DFT results

Al1 P1 (F4̄3m), 60° perfect dislocation, Burgers vector 1/2⟨110⟩, line along ⟨110⟩, glide plane (111), core structure: shuffle set, with a fivefold column, dipole array with cores 18 Å apart / r2SCAN meta-GGA (remark: not checked against measurements) / minimum bond angle at the P core 71 deg / maximum bond angle at the P core 144 deg / (ΔV/V_bulk)_min of the atomic Voronoi cells at the P core -8.6 % / maximum change in atomic Voronoi volume relative to bulk at the P core 9.0 %
BP (F-43m), Frank partial of interstitial type, Burgers vector 1/3⟨111⟩, line along ⟨110⟩, fault plane (111), lowest core structure found, dipole array with cores 16 Å apart / r2SCAN meta-GGA (remark: not checked against measurements; the cell has little or no gap, so it may not be converged) / minimum bond angle at the B core 82 deg / maximum bond angle at the B core 140 deg
As1 Ga1 (F4̄3m), 90° Shockley partial dislocation, Burgers vector 1/6⟨112⟩, line along ⟨110⟩, glide plane (111), core structure: glide set, with the single-period reconstruction, dipole array with cores 20 Å apart / r2SCAN meta-GGA (remark: not checked against measurements; the cell has little or no gap, so it may not be converged) / minimum bond angle at the Ga core 97 deg / maximum bond angle at the Ga core 135 deg
As1 In1 (F4̄3m), 90° Shockley partial dislocation, Burgers vector 1/6⟨112⟩, line along ⟨110⟩, glide plane (111), core structure: glide set, with the single-period reconstruction, dipole array with cores 21 Å apart / r2SCAN meta-GGA (remark: not checked against measurements) / minimum bond angle at the In core 95 deg / maximum bond angle at the In core 137 deg / (ΔV/V_bulk)_min of the atomic Voronoi cells at the In core -4.6 % / maximum change in atomic Voronoi volume relative to bulk at the In core 6.7 %
As1 B1 (F4̄3m), Frank partial at the edge of a vacancy-type faulted loop, 1/3⟨111⟩ partial dislocation, line along ⟨110⟩, fault in the (111) plane, core configuration of lowest energy found, periodic dipoles with 14 Å between cores / r2SCAN meta-GGA (remark: not checked against measurements) / minimum bond angle at the B core 90 deg / maximum bond angle at the B core 144 deg / (ΔV/V_bulk)_min of the atomic Voronoi cells at the B core -9.1 % / maximum change in atomic Voronoi volume relative to bulk at the B core 22.2 %
Ga1 P1 (F4̄3m), Frank partial at the edge of a vacancy-type faulted loop, 1/3⟨111⟩ partial dislocation, line along ⟨110⟩, fault in the (111) plane, core configuration of lowest energy found, periodic dipoles with 17 Å between cores / r2SCAN meta-GGA (remark: not checked against measurements) / minimum bond angle at the Ga core 90 deg / maximum bond angle at the Ga core 145 deg / (ΔV/V_bulk)_min of the atomic Voronoi cells at the Ga core -7.0 % / maximum change in atomic Voronoi volume relative to bulk at the Ga core 20.0 %
Si (Fd-3m), perfect screw dislocation, Burgers vector 1/2⟨110⟩, line along ⟨110⟩, lowest core structure found, dipole array with cores 19 Å apart / r2SCAN meta-GGA (remark: not checked against measurements) / θ_min (dislocation core) 87 deg / θ_max at the core 127 deg / minimum relative change in atomic Voronoi volume at the dislocation core, relative to bulk -4.1 % / maximum Voronoi volumetric strain of an atom in the core, relative to bulk 8.1 %
S1 Zn1 (F4̄3m), 30° Shockley partial dislocation, Burgers vector 1/6⟨112⟩, line along ⟨110⟩, glide plane (111), core structure: glide set, unreconstructed, dipole array with cores 18 Å apart / r2SCAN meta-GGA (remark: not checked against measurements) / minimum bond angle at the Zn core 95 deg / maximum bond angle at the Zn core 126 deg / (ΔV/V_bulk)_min of the atomic Voronoi cells at the Zn core -2.2 % / maximum change in atomic Voronoi volume relative to bulk at the Zn core 14.1 %